Calculated properties

Q: What does GGA-PBEsol give for TiNb₃B₄ [Pmm2]?
A: The bulk modulus is 264 GPa.